Simulation summary

Q: What does WC give for TiNb₂ (I4/mmm)?
A: The DOS within ~0.4 eV of E_F is 1.609 states/eV per atom.

Q: What does PBEsol+DMFT give for RuCoAl₂ (Cmmm)?
A: The max. long-lived d moment (PM state) is 0.132 μ_B, the maximum equal-time d-shell moment is 1.352 μ_B and the mass enhancement m*/m is 1.290.

Q: What does SG4 give for powellite (CaMoO₄)?
A: The orientationally averaged electronic relative permittivity ε_r,∞ is 3.991, the mean long-wavelength refractive index is 1.998 and the birefringence n_∥ − n_⊥ relative to the optic axis is 0.008.
In the lab, it shows a refractive index of 1.974 (powellite, tetragonal, at 589 nm) and a size of the birefringence of 0.011 (powellite, at 589 nm).

Q: What does PET-OMat-S+D3(BJ) (machine-learned potential) give for CdMg₃SeTe₃ (Amm2)?
A: The softest optical mode frequency at q = 0 (negative if unstable) is 25.90 cm-1.